We ran DFT-LDA on GaAlSb2 (space group I-42d) (remark: doubtful: it includes the strain energy of another functional's geometry) and found that its formation energy from the elements is -0.14 eV atom⁻¹. We ran PET-MAD-S 1.6 (machine-learned potential) on Ga4InAl2N7 (space group R3m) and found that its formation energy from the elements is -0.48 eV atom⁻¹. We ran DFT-LDA on trigonal Ba2Al2Se5 (space group P-3m1) and found that its formation energy from the elements is -1.26 eV atom⁻¹. We ran r2SCAN meta-GGA on In3Ga3Al2As8 (space group R3m) and found that its formation energy from the elements is -0.45 eV atom⁻¹.